With DFT-r2SCAN, we obtain for Ca₂Mg₂ThGe₃O₁₂ (I4₁/acd, No. 142) a mass density of 5.30 g cm⁻³, an energy above the convex hull of competing phases of 2 meV per atom and a cohesive energy Ec of 5.76 eV per atom.
With r2SCAN+rVV10, we obtain for YInS₂ (R-3m, No. 166) a mass density of 4.39 g cm⁻³, an energy above the convex hull of competing phases of 65 meV per atom and a cohesive energy Ec of 4.91 eV per atom.
With DFT-r2SCAN, we obtain for Sc₃CuZn₂N (Fd-3m, No. 227) a mass density of 5.41 g cm⁻³, an energy above the convex hull of competing phases of 18 meV per atom, a cohesive energy Ec of 4.25 eV per atom and a density of states at the Fermi energy of 0.71 per eV per atom.
With DFT-r2SCAN, we obtain for Cd2SnO4 (Pbam) a mass density of 7.62 g cm⁻³, an energy above the convex hull of competing phases of -16 meV per atom and a cohesive energy Ec of 3.94 eV per atom.
With r2SCAN+rVV10, we obtain for HgB4As4S (I-4) a mass density of 6.22 g cm⁻³, an energy above the convex hull of competing phases of 330 meV per atom and a cohesive energy Ec of 3.97 eV per atom.
Calculations on Sc₃ZrC₂NHF (R3m, No. 160) with DFT-r2SCAN yield a mass density of 4.43 g cm⁻³, an energy above the convex hull of competing phases of 47 meV per atom, a cohesive energy Ec of 6.17 eV per atom and a density of states at the Fermi energy of 0.10 per eV per atom.
With r2SCAN+rVV10, we obtain for ZrTe (I4₁md, No. 109) a mass density of 7.55 g cm⁻³, an energy above the convex hull of competing phases of 14 meV per atom, a cohesive energy Ec of 5.30 eV per atom and a density of states at the Fermi energy of 0.05 per eV per atom.
Calculations on Nb₂Sb₃S₄ (P-1, No. 2) with r2SCAN+D4 yield a mass density of 5.26 g cm⁻³, an energy above the convex hull of competing phases of 44 meV per atom and a density of states at the Fermi energy of 0.26 per eV per atom.
Calculations on Heusler ScPd₂In with DFT-r2SCAN yield a mass density of 8.88 g cm⁻³, an energy above the convex hull of competing phases of -49 meV per atom, a cohesive energy Ec of 4.54 eV per atom and a density of states at the Fermi energy of 0.48 per eV per atom.
Experimentally, CaS (Fm-3m) has a density of 2.602 g/cm³ (oldhamite, at STP) and a cohesive energy of 219.1 kcal/mol (rock salt). Calculations on rock-salt CaS with DFT-r2SCAN yield a mass density of 2.59 g cm⁻³, an energy above the convex hull of competing phases of -399 meV per atom and a cohesive energy Ec of 4.98 eV per atom.
With r2SCAN+rVV10, we obtain for AgIn₅Se₄S₄ (F-43m, No. 216) a mass density of 5.47 g cm⁻³, an energy above the convex hull of competing phases of 32 meV per atom, a cohesive energy Ec of 3.47 eV per atom and a density of states at the Fermi energy of 0.06 per eV per atom.
With DFT-r2SCAN, we obtain for La₂Pd₁₂Au₅ (R-3m, No. 166) a mass density of 12.42 g cm⁻³, an energy above the convex hull of competing phases of 46 meV per atom, a cohesive energy Ec of 4.30 eV per atom and a density of states at the Fermi energy of 0.49 per eV per atom.
When Al2SiO5 (Pnnm) is measured, the density is 3.145 g/cm³ (andalusite, single crystal, 298 K). With DFT-r2SCAN, we obtain for Al₂SiO₅ (Pnnm, No. 58) a mass density of 3.15 g cm⁻³, an energy above the convex hull of competing phases of -4 meV per atom and a cohesive energy Ec of 6.46 eV per atom.
With DFT-r2SCAN, we obtain for TiV₅W₃Ag (P4/nmm, No. 129) a mass density of 10.86 g cm⁻³, an energy above the convex hull of competing phases of 27 meV per atom, a cohesive energy Ec of 5.52 eV per atom and a density of states at the Fermi energy of 0.95 per eV per atom.
Calculations on ThAgAsO (P4/nmm, No. 129) with DFT-r2SCAN yield a mass density of 9.75 g cm⁻³, an energy above the convex hull of competing phases of -16 meV per atom and a cohesive energy Ec of 5.68 eV per atom.
With DFT-r2SCAN, we obtain for ZnAlON (P41) a mass density of 4.39 g cm⁻³, an energy above the convex hull of competing phases of 27 meV per atom and a cohesive energy Ec of 4.84 eV per atom.